Simulation summary

At the DFT-LDA level, Ni2InSb (space group Fm-3m) (at 8 GPa) shows a theoretical band gap of 0.00 eV.
According to r2SCAN meta-GGA, Mo1 N2 Zr1 (space group R-3m) (pressure: 5 GPa) has a mean atomic volume of 10.9 Å³ per atom.
According to r²SCAN+rVV10, Sr2SiN2Cl2 (space group C2/m) has an incompressibility of 44 GPa.
At the r2SCAN meta-GGA level, Mg3FeSi2O8 (space group Pmc21) (+1.5% uniaxial strain along [010]) shows a magnetization M of 0.29 μB per atom.
At the DFT (PBE) level, N1 Zr1 (space group P63/mmc) (under biaxial strain of +1.5% in the (10-10) plane) shows an average DOS within approximately ±0.2 eV of the Fermi level of 0.294 states/eV per atom, an E_strained − E_unstrained of 8.602 meV atom⁻¹ and a ⟨σ_∥⟩ (tension positive) of 7.488 GPa.
At the rigid-ion Morse (force field) level, Ge1 O7 Sc2 Si1 (space group Cm) (under biaxial strain of +2.4% in the (010) plane) shows an E_strained − E_unstrained of 9.204 meV atom⁻¹ and a ⟨σ_∥⟩ (tension positive) of 5.022 GPa.
According to WC, Mg2SSe (space group P4/mmm) (+1.5% uniaxial strain along [110], other dimensions held) has a hole effective mass (harmonic mean over directions) of 0.399 m0.
According to DFT-LDA, Hf1 Mo1 N1 (space group Pm) (remark: doubtful: it includes the strain energy of another functional's geometry) has a formation enthalpy of -1.26 eV/atom.